{"formula": "reaction Ru(C2H5)Cp(CO)2* → Ru(C2H5)Cp(CO)* + CO* on Ru(0001) precovered with 10.1 O per nm²", "case": "cell cross-section 1.59 nm^2", "xc": "harmonic transition-state theory on rev-vdW-DF2", "remark": "this method missed its lab check on clean surfaces' barriers; any barrier to entering the layer is left out; may be too fast, as any rise to the separated fragments isn't counted", "log10 of the reaction probability per collision from the gas (300 °C, if the layer doesn't block it)": 0.0}
{"formula": "reaction Ir(MeCp)(chd)* → Ir(cyclo[C(CH2)CHCHCHCH])(chd)* + H* on Ir(211) precovered with 7.7 O per nm²", "case": "1.82 nm² cell, chd: 1,3-cyclohexadiene", "xc": "harmonic transition-state theory on RPBE//rev-vdW-DF2", "remark": "may be too fast, as any rise to the separated fragments isn't counted", "log10 of the reaction probability per collision from the gas (300 °C, if the layer doesn't block it)": -29.9}